DFT results

SrLa [P-6m2], (11-20) surface plane, 3.9-Å-thick slab by PET-MAD-S 1.6 (machine-learned potential) -> surface energy per unit area 0.60 J/m^2
FePd [P63/mmc] by DFT (PBEsol) -> minimum optical phonon frequency ω_min at the Γ point (imaginary modes negative) 71.91 1/cm
zirconium titanate [I4_1/a] by DFT (PBE) (remark: doubtful: it includes the strain energy of another functional's geometry) -> enthalpy of mixing ΔH_mix from the P42/nmc end members ZrO2 and TiO2 -62.14 meV per atom
zinc-blende indium(III) arsenide, silicon substitutional on indium (SiIn), 6.25% Si doping by DFT (PBE) -> a 6.167 Å, ⟨dNN⟩ (dopant site, 4-fold coordination) 2.449 Å, change in cell volume per atom -0.952 %
MoNiSi, (110) film, about 10 Å thick (on the ordered crystal's own axes), with Nb for the outermost Mo by DFT (PBE) -> average DOS within approximately ±0.2 eV of the Fermi level 0.908 states/eV per atom, spin polarization around the Fermi energy 18.17 %, largest atomic spin magnetic moment 0.660 μ_B
AlHfN2F [P-6m2] by DFT (PBE) -> heat of formation -1.56 eV atom⁻¹
Cd4Se3S [P-43m] by DFT (PBEsol) -> K0 54 GPa
CoFe [P2_1/m] by DFT (PBEsol) -> average DOS within approximately ±0.4 eV of the Fermi level 0.955 states/eV per atom, spin polarization around the Fermi energy -54.01 %, largest atomic spin magnetic moment 2.545 μ_B; vs expt.: CoFe (CuZn type, Pm-3m): ordered moment = 3 μB (for Fe, ordered state)